At the r2SCAN+rVV10 level, the (0001) surface of MgMn2F6 [R-3] (20.3 Å film) (remark: doubtful: the cell's symmetry or starting geometry may have kept it from a lower structure) shows a VBM depth below vacuum of 6.66 eV. According to PBEsol, eta-AuSn4(010) surface [Ccce, No. 68] (11.7 Å film) has a work function Φ of 4.08 eV. At the HSE12s level, CaCu2O4 [Pmna, No. 53] shows a theoretical largest energy gap near the Fermi level of 2.924 eV and a theoretical occupied-unoccupied gap of 2.924 eV. At the r2SCAN+D3(BJ) level, W2MoSe3STe2 [Cm, No. 8] shows a ΔHf of -0.53 eV atom⁻¹. At the r2SCAN level, the (010) surface of BeZnSe2 [Pmn21] (7.6 Å film) shows a conduction band minimum below the vacuum level of 2.78 eV. At the HSE06+D3 level, Mg2Ga2S5 [P-3m1] shows a theoretical bandgap of 2.44 eV. According to HSE06, ScIn2Hf4N7 [C2/m, No. 12] has a density of states within about 0.4 eV of the Fermi energy of 0.127 states/eV per atom. According to SCAN+rVV10, Se_S (next to 1 Ag, 2 Y and 1 Zr) in YAgZrS4 [Imma, No. 74] (1 in 16) (remark: doubtful: it includes the strain energy of another functional's geometry) has a substitution energy E_sub of 0.57 eV. According to r2SCAN, GeSiC(100) surface [I-4m2, No. 119] (8.3 Å film) has an avg. NN distance rNN of 1.975 Å, an extent of the slab's atomic coordinates along the surface normal of 8.124 Å and a separation of the closest pair of atoms of 1.823 Å. According to HSE06, GaGeO3 [P-31m, No. 162] has a theoretical largest energy gap near the Fermi level of 3.895 eV and a theoretical occupied-unoccupied gap of 3.895 eV. At the r2SCAN level, a neutral Ga-on-Ni antisite in ScNiGa5 [P4/mmm] (28-atom cell) shows an average outward displacement of the defect's nearest neighbors of 0.097 Å and a maximum host-atom displacement of 0.099 Å. According to r2SCAN, YGe(100) surface [Pnma, No. 62] (3.9 Å film) has a work function Φ of 2.61 eV. At the PBEsol level, the (100) surface of LaNi2Si2 [P4/nmm] (8.1 Å film) shows a theoretical bandgap of 0.00 eV. According to r2SCAN, V_O (q = 0) (next to 3 Bi and 1 Pb) in PbBiO2F [P21/m, No. 11] (30-atom cell) has an average outward displacement of the defect's nearest neighbors of -0.043 Å and a maximum host-atom displacement of 0.813 Å. At the r2SCAN level, MgRuO4 [I41/a, No. 88] shows a ΔHf of -1.53 eV atom⁻¹. At the r2SCAN level, Li_Hg (site 3 of 3) in Cd2Hg3Zn2Te7 [P1, No. 1] (1 in 6) shows a substitution energy E_sub of -0.94 eV. At the MVS level, a neutral Ti interstitial in ZnTiF6 [Fm-3m] (32-atom cell) shows a total spin moment per cell of 4 Bohr magnetons and a largest single-site spin moment (m_max) of 1.654 Bohr magnetons. At the HISS level, the (010) surface of CaMg2S3 [Immm] (13.5 Å film) shows a conduction band minimum below the vacuum level of 1.46 eV. At the HSE06+D3(BJ) level, As substituting for Te (site 1 of 4) in Hf3S2Te4 [P3m1] (1 in 16) shows a density of states within about 0.4 eV of the Fermi energy of 0.118 states/eV per atom. At the LDA level, V_Si (q = 0) (site 9 of 11) in Ge3Si11C2 [P1, No. 1] (32-atom cell) shows a density of states within about 0.4 eV of the Fermi energy of 0.165 states/eV per atom. At the PET-OMat-S (machine-learned potential) level, MoInO4 [Cmmm, No. 65] shows a lowest zone-center optical phonon frequency (negative if imaginary) of 100.8 1/cm. According to r2SCAN, Y2PtSi [P21/m] has a density of states within about 0.2 eV of the Fermi energy of 0.310 states/eV per atom. According to OFR2, V substituting for Ti in half-Heusler TiPtGe [F-43m] (1 in 8) has a total spin moment per cell of 1 Bohr magnetons and a largest single-site spin moment (m_max) of 1.248 Bohr magnetons. According to r2SCAN, Ir2Ni2Cu2AlGa5 [I4mm, No. 107] has a density ρ of 10.71 g/cm3, an avg. NN distance rNN of 2.542 Å, a unit cell dimension a of 4.236 Å, a cell length c of 17.35 Å, an average distance between Al and its 8 nearest neighbours of 2.527 Å and an average distance between Ga and its 8 nearest neighbours of 2.573 Å.